Q: What does PBEsol+D3 give for Sn substituting for Zn in ZnAl2O4 spinel in Fd-3m (1 in 8)?
A: The theoretical max. energy gap near E$_{F}$ is 2.551 eV and the theoretical highest occupied to lowest unoccupied eigenvalue gap is 1.638 eV.

Task: estimate the r²SCAN result for Ti3Pt2NiSi3 in P3m1.
Answer: conduction-band effective mass 1.93 m_0

Q: What does rev-vdW-DF2 give for a neutral Bi antisite on the Sr site ($\mathrm{Bi_{Sr}}$) in rhombohedral SrBi$_{2}$ZrO$_{6}$ in R3, no. 146 (40-atom cell)?
A: The net spin magnetisation per cell is 0.998 μ_B and the maximum local spin moment is 0.346 μ_B.

Q: What does mBEEF give for SrMo6S8 in R-3 (remark: doubtful: it includes the strain energy of another functional's geometry)?
A: The formation energy is -0.94 eV per atom.

Task: estimate the rev-vdW-DF2 result for a P dopant on a N site ($\mathrm{P_{N}}$) (2-fold site) in triclinic AgC$_{2}$N$_{2}$H$_{4}$S in P$\bar{1}$, no. 2 (1 in 12) (remark: doubtful: it includes the strain energy of another functional's geometry).
Answer: substitutional energy 1.58 eV

Task: estimate the GGA-PBEsol result for a (10-10) film of Sr2CaAg6 (about 7 Å thick ({11-20} on the underlying hexagonal axes), with Cd for the outermost Ag).
Answer: theoretical band gap 0.00 eV

Task: estimate the GGA-PBEsol result for tetragonal La$_{4}$Ni$_{8}$AgAuSb$_{6}$ in I$\bar{4}$2m, no. 121.
Answer: cell volume per atom 19.2 A^3/atom

Task: estimate the rVV10 result for rhombohedral HfZrVSe$_{6}$ in R3, no. 146.
Answer: formation energy -1.03 eV per atom